{"compound": "Pd5Mo", "space_group": "Cmmm, orthorhombic", "system": "(010) face, 5.8 Å film", "method": "LDA", "work function [eV]": 4.71}
{"compound": "B3P2As", "space_group": "P3m1, trigonal", "system": "V_P⁰ defect (site 1 of 2), 24-atom cell, from the pure elements", "method": "GGA-PBEsol", "remark": "doubtful: the cell, or its vacuum, may be too small for this result", "formation energy [eV]": 4.97}